HSE06 hybrid DFT predicts that HgCdSeTe in R3m has a theoretical min. direct gap of 0.300 eV.

DFT (PBEsol) gives the (001) FeB-type ZrSi surface (t_film = 7.9 Å) an average distance from each atom to its closest neighbor of 2.550 Å, a slab thickness between the outermost nuclei of 6.766 Å and a minimum atomic pair distance r_min of 2.409 Å.

DFT (PBE) predicts that the (11-20) Ga2NP surface in R3m (t_film = 5.3 Å) has an E_surf of 0.65 J/m2.

DFT (PBEsol) gives the (010) intermetallic PdCuSn2 surface in Pnnm (t_film = 10.6 Å) an average distance from each atom to its closest neighbor of 2.635 Å, a slab thickness between the outermost nuclei of 9.055 Å and a minimum atomic pair distance r_min of 2.622 Å.

r2SCAN meta-GGA gives the chromium silicide Cr3Si in Fm-3m (remark: doubtful) a net spin moment of 0.50 μ_B/atom.

DFT (PBEsol) predicts that the (100) intermetallic Rb5Sr2Bi3 surface in I4/mmm (t_film = 11.7 Å) has an E_surf of 0.29 J/m2.

DFT-LDA gives the (110) cubic LaH3 surface (t_film = 5.9 Å) a theoretical E_gap of 0.91 eV. Experiment gives bulk LaH3 (Fm-3m) an optical gap of 1.87 eV.

DFT-LDA predicts that ordered AlSe0.5S0.5 in R3m has a volume per atom of 22.3 A^3/atom.

DFT (PBEsol) predicts that the point defect V_C[0] (next to 2 Mo, 3 Ta and 1 W) in tantalum tungsten molybdenum carbide Ta2WMoC4 in Amm2 (24-site supercell, all Δμ = 0 relative to the elemental phases) has a formation energy E_f of 1.42 eV.

MS2 gives the (001) facet of niningerite (MgS) (t_film = 12.9 Å) a conduction band minimum below the vacuum level of 2.40 eV.

r2SCAN+rVV10 predicts that the point defect Al_Mg in magnesium silicide Mg2Si in Fm-3m (substitution level 1/32) (remark: doubtful) has a ΔE_sub of 0.88 eV.

DFT (PBE) predicts that the rhenium nitride Re2N in P6_3/mmc has a mean density of states in a window of roughly ±0.2 eV centred on EF of 0.379 states/eV per atom.

DFT (PBEsol) predicts that ZrPtGe in F-43m has a theoretical min. direct gap of 1.845 eV.

DFT (PBEsol) gives the point defect H_i[0] in C15 SrPd2 (24-atom simulation cell) a largest displacement of a host atom of 0.088 Å.

DFT-LDA predicts that the (010) Li3Zn2SbO6 surface in C2/m (t_film = 4.5 Å) has an average distance from each atom to its closest neighbor of 1.926 Å, a slab thickness between the outermost nuclei of 2.783 Å and a minimum atomic pair distance r_min of 1.903 Å.

PET-MAD-S 1.6 (machine-learned potential) predicts that Bi substituting for Sn in Si2GeSn in P-6m2 (1 in 8) has a ΔE_sub of 0.83 eV.

DFT (PBEsol) predicts that the (10-10) intermetallic Ru3Co2NiAl6 surface in P-3m1 (t_film = 10.7 Å) has a net spin moment of 0.06 μ_B/atom.

mBJ predicts that otavite (CdCO3) in R-3c has a theoretical width of the largest electronic gap close to EF of 5.514 eV and a theoretical highest occupied to lowest unoccupied eigenvalue gap of 5.514 eV.

DFT (PBEsol) gives Ta2CSe in Imm2 a minimum optical phonon frequency ω_min at the Γ point (imaginary modes negative) of 106.8 cm-1.

PBEsol0 gives the point defect Br_Se (site 2 of 2) in Al4TeSe2S in P3m1 (substitution level 1/8) a theoretical highest occupied to lowest unoccupied eigenvalue gap of 0.000 eV.

MACE-MPA-0 (machine-learned potential) gives SnSi2Ge3 in I-4m2 (remark: without LO-TO splitting) a highest-frequency Γ mode without LO–TO splitting of 304 cm-1.

r2SCAN meta-GGA predicts that the point defect In_W in hafnium tungsten oxide HfWO4 in Cmmm (substitution level 1/4) has a mean density of states in a window of roughly ±0.4 eV centred on EF of 0.459 states/eV per atom.

DFT (PBE) gives intermetallic Al5Cu2Ni3 in C2/m an average distance between Cu and its 10 nearest neighbours of 2.555 Å and an average distance between Ni and its 10 nearest neighbours of 2.525 Å.

PBEsol+D3(BJ) predicts that the point defect V_N[0] (site 1 of 2) in phenacite-type Ge3N4 (N-rich case, periodic cell with 28 atoms) (remark: doubtful: it includes the strain energy of another functional's geometry) has a formation energy E_f of 2.94 eV.

HSEsol predicts that YPaO4 in I41/amd has a theoretical width of the largest electronic gap close to EF of 4.672 eV and a theoretical highest occupied to lowest unoccupied eigenvalue gap of 4.672 eV.

DFT (PBEsol) gives a neutral Zn vacancy (next to 2 Se and 2 Te) in Zn3SeTe2 in I-4m2 (30-atom cell) a mean outward NN displacement Δr around the defect of -0.151 Å and a largest displacement of a host atom of 0.260 Å.

HSE06@PBE predicts that the (10-10) 2H-Si0.5Ge0.5 surface (slab thickness 10.1 Å, H-passivated) has an E_vac − E_VBM of 4.73 eV.

DFT (PBE) predicts that the (010) facet of tantalum vanadium hydride TaVH in Fdd2 (t_film = 6.8 Å) has a vacuum work function of 4.42 eV.

r2SCAN meta-GGA gives the point defect Sn_V (site 2 of 2) in a sheet of vanadium molybdenum oxide V2MoO8 (substitution level 1/6) (remark: doubtful) a conduction band minimum below the vacuum level of 7.10 eV.

DFT-LDA predicts that the (001) intermetallic MoAl12 surface in Im-3 (t_film = 11.3 Å) has a vacuum work function of 4.00 eV.

DFT (PBE) predicts that the (110) chalcopyrite MgSiP2 surface (t_film = 16.2 Å) has an E_vac − E_VBM of 5.44 eV.

PBE+D3(BJ) predicts that a two-dimensional (2D) nanosheet of TiPS3 in R-3 (2-layer slab) has an energy of cleavage of 0.44 J/m2.